Calculated properties

Q: What does r²SCAN give for N on C's site with added H near the interface of nitrided SiO2 on the polar faces of 4H-SiC (1.4 Å into the 4H-SiC from interface 1, the Si face, (0001), of 4H-SiC against nitrided SiO2) (remark: one site in one model; one charge is only metastable; the same calculation in HSE06 missed its lab check)?
A: The E_t − E_v (0/-1), 4H-SiC is 2.66 eV and the E_t − E_v (-1/-2), 4H-SiC is 3.10 eV.